Simulation summary

compound & symmetry & case & functional & remark & result \\
\hline
TaNbV2O10 & P1 & - & DFT (PBEsol) & doubtful & hole mass (harmonic mean over directions) 2.126 m_e \\
indium gallium phosphide In₄GaP₅ & Imm2 & - & PBE+D3(BJ) & - & hole mass (harmonic mean over directions) 0.152 m_e \\
In₄Se₃S & P2₁ & - & DFT (PBEsol) & - & hole mass (harmonic mean over directions) 0.251 m_e; energy of mixing from InS and InSe in the Pnnm structure 3.747 meV/atom \\
double perovskite Ba₂LiReO₆ & - & - & DFT (PBE) & doubtful & hole mass (harmonic mean over directions) 2.423 m_e \\
ZrSn₃Se₃S₅ & P1 & - & DFT-LDA & doubtful: the gap is so narrow that the bands may be inverted & hole mass (harmonic mean over directions) 0.529 m_e \\
bulk Janus 3R-MoSSe & - & isolated sheet, 1L & optB86b-vdW & - & hole mass (harmonic mean over directions) 0.679 m_e \\
CaCu2O2 & I41/amd & - & PBE+U & - & hole mass (harmonic mean over directions) 0.655 m_e \\
potassium silver gold antimonide K₄AgAuSb₂ & C2/m & - & SCAN & - & hole mass (harmonic mean over directions) 1.276 m_e \\
LaYLuScO6 & R3 & - & r2SCAN meta-GGA & - & hole mass (harmonic mean over directions) 1.379 m_e; energy of mixing from Y2LuScO6 and La2LuScO6 in the R3 structure -7.978 meV/atom \\
Y2ScInN4 & I-4m2 & - & r2SCAN meta-GGA & doubtful & hole mass (harmonic mean over directions) 0.451 m_e \\
Al₂Ga₄Se₃S₃ & Cm & - & r2SCAN+D3(BJ) & - & hole mass (harmonic mean over directions) 0.482 m_e \\
KCrSb2S7 & C2 & - & DFT (PBEsol) & - & hole mass (harmonic mean over directions) 3.673 m_e; largest spin moment on one atom 2.703 μB \\